Compound & Symmetry & System & Method & Calculated bandgap energy [eV] \\
\hline
orthorhombic Ca$_{4}$Ag$_{2}$CN & Amm2, orthorhombic & - & r²SCAN & 0.00 \\
Cr2Co5Ir & I4/mmm & - & PBEsol+DMFT & 0.00 \\
Pb2SnMgTe4 & P-1 & - & HSE06 & 0.74 \\
monoclinic MgLa$_{2}$Y(100) slab & C2/m, monoclinic & thickness t = 5.2 Å & HSE06 & 0.00 \\
hexagonal TaNiGa(10$\bar{1}$0) slab & P$\bar{6}$2m, hexagonal & thickness t = 16.3 Å & r2SCAN+rVV10 & 0.00 \\
tetragonal MoRh$_{3}$Zn$_{2}$(110) slab & P4/mmm, tetragonal & thickness t = 6.0 Å & r2SCAN+rVV10 & 0.00 \\
monoclinic CdHgZnSe$_{3}$(010) slab & Cm, monoclinic & thickness t = 4.2 Å & HISS & 2.91 \\
Zn2InAl2 & - & (100) film, about 10 Å thick (on the ordered crystal's own axes) & HISS & 0.00 \\